Calculated properties

Be₄Ti (I4/mmm, #139), (101) face
functional: r2SCAN
remark: perhaps lowered by a distortion
surface energy σ: 2.56 J/m²

NaHoGeO4 (Pnma), (121) surface
functional: r2SCAN
surface energy σ: 1.16 J/m²

Ti₅Mg₄SiO₁₆ (Cm, #8), (010) face
functional: r2SCAN
surface energy σ: 1.10 J/m²

CuHfGe (P6̄2m, #189), (202̄1) face
functional: r2SCAN
surface energy σ: 1.53 J/m²

Co2Ir (Cm), (101) surface
functional: r2SCAN
surface energy σ: 2.32 J/m²

In₃BiTe₄ (I4/mmm, #139), (101) face
functional: r2SCAN+rVV10
surface energy σ: 0.41 J/m²

Al₂Sr₃O₆ (R3̄, #148), (101̄1) face
functional: r2SCAN
remark: may be polar
surface energy σ: 1.44 J/m²

AlNb₃ (P6₃/mmc, #194), (202̄1) face
functional: r2SCAN
remark: perhaps lowered by a distortion
surface energy σ: 2.00 J/m²